Calculated properties

AbA-BcB-CaC-BcB stacked 4L WS2 (sites lettered from the bottom, anions in capitals) was studied in rev-vdW-DF2 with spin-orbit coupling (remark: not checked against measurements), where its valence band maximum relative to the vacuum above (at Γ) equals -5.350 eV, its share of the valence band maximum on layer 1 from the bottom equals 6 %, its share of the valence band maximum on layer 2 from the bottom equals 34 %, its share of the valence band maximum on layer 3 from the bottom equals 48 %, its share of the valence band maximum on layer 4 from the bottom equals 12 % and its conduction band minimum relative to the vacuum above (at 0.53 of the way from Γ to K) equals -4.362 eV.
a stack of α-In2Se3 (fourfold side down), α-In2Se3 (fourfold side up) and α-In2Se3 (fourfold side down) (bottom to top) in AbBcA BcAaB AbBcA stacking (sites lettered from the bottom, anions in capitals) was studied in HSE06 on r2SCAN+rVV10 geometries (remark: not checked against measurements), where its valence band maximum relative to the vacuum above (at 0.33 of the way from Γ to M) equals -6.906 eV, its share of the valence band maximum on layer 1 from the bottom equals 50 %, its share of the valence band maximum on layer 2 from the bottom equals 50 %, its share of the valence band maximum on layer 3 from the bottom equals 0.00 %, its conduction band minimum relative to the vacuum above (at Γ) equals -5.702 eV and its share of the conduction band minimum on layer 1 from the bottom equals 14 %.
a 5-layer stack of WSe2 in AbA BcB CbC AcA CaC stacking (sites lettered from the bottom, anions in capitals) was studied in HSE06 on r2SCAN+rVV10 geometries (remark: not checked against measurements), where its valence band maximum relative to the vacuum above (at Γ) equals -5.211 eV, its share of the valence band maximum on layer 1 from the bottom equals 6 %, its share of the valence band maximum on layer 2 from the bottom equals 31 %, its share of the valence band maximum on layer 3 from the bottom equals 40 %, its share of the valence band maximum on layer 4 from the bottom equals 20 % and its share of the valence band maximum on layer 5 from the bottom equals 3 %.
a 5-layer stack of MoS2 in AbA BcB CbC BcB CbC stacking (sites lettered from the bottom, anions in capitals) was studied in HSE06 on r2SCAN+rVV10 geometries (remark: not checked against measurements), where its valence band maximum relative to the vacuum above (at Γ) equals -5.773 eV, its share of the valence band maximum on layer 1 from the bottom equals 6 %, its share of the valence band maximum on layer 2 from the bottom equals 27 %, its share of the valence band maximum on layer 3 from the bottom equals 38 %, its share of the valence band maximum on layer 4 from the bottom equals 25 % and its share of the valence band maximum on layer 5 from the bottom equals 5 %.
an In2S3 monolayer (α-In2Se3 prototype) (at +1% biaxial strain, relaxed from a polar start, fourfold metal below and sixfold above) was studied in r2SCAN+rVV10 (remark: not checked against measurements), where its valence band maximum relative to the vacuum above (at 0.29 of the way from Γ to M) equals -7.449 eV and its conduction band minimum relative to the vacuum above (at Γ) equals -5.873 eV.
a 5-layer stack of BN in Ab Ca Ab Bc Ca stacking (sites lettered from the bottom, anions in capitals) was studied in HSE06 on r2SCAN+rVV10 geometries (remark: not checked against measurements), where its valence band maximum relative to the vacuum above (at 0.95 of the way from Γ to K) equals -6.318 eV, its share of the valence band maximum on layer 1 from the bottom equals 16 %, its share of the valence band maximum on layer 2 from the bottom equals 76 %, its share of the valence band maximum on layer 3 from the bottom equals 8 %, its share of the valence band maximum on layer 4 from the bottom equals 0.00 % and its share of the valence band maximum on layer 5 from the bottom equals 0.00 %.
a bilayer of α-In2Se3-type Ga2Se3 (fourfold side down) on α-In2Se3-type Ga2Se3 (fourfold side up) in AcBbA CbBaC stacking (sites lettered from the bottom, anions in capitals) was studied in LDA (remark: not checked against measurements), where its valence band maximum relative to the vacuum above equals -6.163 eV and its conduction band minimum relative to the vacuum above equals -5.382 eV.